Simulation summary

According to CHGNet 0.3.0 (machine-learned potential), stannite-type Cu₂ZnGeTe₄ has an average volume per atom of 28.0 A^3/atom. According to LDA, lanthanum tantalate (LaTaO₄) (P4̄m2, #115) has a ρ of 8.873 g cm⁻³, an average nearest-neighbor distance of 2.145 angstrom, an a-axis length of 3.570 angstrom, a lattice parameter c of 5.637 angstrom and a mean La-site bond distance (CN = 4) of 2.276 angstrom.